Computed values

Q: What does r2SCAN meta-GGA give for Ba13W10O39 in R-3m (remark: the magnetic order is undecided)?
A: The magnetic moment is 0.01 μB per atom.

Q: What does HSE06 hybrid DFT give for BeSiSb2 in I-42d?
A: The volume is 24.3 Å³ per atom.

Task: estimate the r2SCAN meta-GGA result for SmTc2Si2 in I4/mmm.
Answer: volume 17.5 Å³ per atom

Q: What does r²SCAN+rVV10 give for ordered Hg0.4Cd0.5Zn0.1Te0.2S0.8 in C2?
A: The formation energy is -0.53 eV per atom.

Task: estimate the r2SCAN meta-GGA result for the (010) surface of La3GeTe2 in Fddd.
Answer: adsorption energy of whole H2 in r2SCAN -0.15 eV

Q: What does r²SCAN+rVV10 give for Cs2Ba3Ag3Au15 in R3m?
A: The density is 11.62 g/cm³, the energy above competing phases is 78 meV/atom, the cohesive energy is 3.59 eV/atom and the states at Fermi level is 0.29 per eV per atom.

Task: estimate the r2SCAN meta-GGA result for Sc2WOs3 in P-3m1.
Answer: bulk modulus 239 GPa

Q: What does r2SCAN meta-GGA give for Hf3O3N2 in Cmc21?
A: The shear modulus is 84 GPa and the Young's modulus is 223 GPa.

Task: estimate the r2SCAN meta-GGA result for a (001) slab of LuZnGaO4 in P2/m.
Answer: surface energy 0.65 J/m²

Task: estimate the r²SCAN+rVV10 result for BaB3 in P4/mmm (NM calculation).
Answer: density 4.33 g/cm³, cohesive energy 5.66 eV/atom and states at Fermi level 0.117 per eV per atom

Q: What does r²SCAN+rVV10 give for Sc5Te4Se4 in P2/c?
A: The volume is 27.2 Å³ per atom.

Task: estimate the r2SCAN meta-GGA result for the point defect V_{S}^0 in Ca9Ge2S8 in P2 (under sulfur-rich conditions).
Answer: formation energy 5.09 eV

Q: What does r2SCAN meta-GGA give for LiCa3YMg3SeS7 in Pm?
A: The magnetic moment is 0.00 μB per atom.

Task: estimate the HSE06 hybrid DFT result for InSiAsO6 in P-31c.
Answer: formation energy -1.92 eV per atom

Q: What does r2SCAN meta-GGA give for La2Ce4O11 in C2/m?
A: The magnetic moment is 0.00 μB per atom.

Task: estimate the r²SCAN+rVV10 result for a (0001) slab of ordered Hg0.75Zn0.25F in R-3 (remark: a learned potential puts a cut that couldn't be used 0.70 J/m² lower; the crystal distorts in a learned potential).
Answer: semilocal ionisation energy 7.43 eV and semilocal electron affinity 6.05 eV